Simulation summary

orthorhombic Br₃RbSr [Cmcm, #63] was studied in r2SCAN, where its calculated bandgap equals 5.11 eV. A (231) slab of tetragonal Al₄Mn [I4/m, #87] was studied in r2SCAN, where its E_surf equals 1.14 J/m^2.